DFT results

| formula | case | functional | remark | result |
|---|---|---|---|---|
| InGaZnO$_{4}$ in the amorphous phase | Zn atom (bonded to 5 O; 3.81 Å from the defect) at an O vacancy (charge +2; the missing O was bonded to 1 Ga and 2 Zn; nearest metals Zn at 2.0 Å, Zn at 2.0 Å, Ga at 2.6 Å, Ga at 2.9 Å and In at 3.7 Å) | LAK on r²SCAN geometries | such values missed their lab check; a learned potential made the glass; includes a lasting rearrangement of the glass | ⁶⁷Zn quadrupolar coupling constant C_Q -25.5 MHz |
| AlH2(hfac) adsorbed on Ru(0001) | hfac: hexafluoroacetylacetonate | rev-vdW-DF2 | some starts fell apart, so it may be short-lived | longest oxygen-carbon bond length in the adsorbate 1.42 Å; maximum C-C bond length within the adsorbate 1.52 Å; longest carbon-fluorine bond length in the adsorbate 1.38 Å |
| gas-phase dissociative electron attachment e⁻ + InMe2(OMe) → InMe2 + OCH3⁻ | - | r²SCAN-D4//ωB97X-D3(BJ) | not checked against measurements | 0 K thermochemical limit for the reaction 1.77 eV |
| gas-phase dissociative electron attachment e⁻ + Nb(OEt)5 → Nb(OEt)4⁻ + OEt | - | ωB97M-V//ωB97X-D3(BJ) | not checked against measurements; a structure keeps a stray imaginary mode | 0 K thermochemical limit for the reaction 3.12 eV |